First-principles data

| Crystal | System | Method | Remark | Calculated energy band gap [eV] |
|---|---|---|---|---|
| rutile TiO₂ with 2 Al_Ti and 1 V_O per 8-f.u. cell | (001) epilayer, 0% biaxial strain, most stable atomic arrangement identified, sp. gr. Cm | DD-PBE0 on r2SCAN+rVV10 geometries | not checked against measurements | 3.78 |